At the r2SCAN+rVV10 level, Ge2ZnO3 (P21/m) shows a mean bond length between the Ge site and its 4 nearest neighbours of 2.061 angstrom.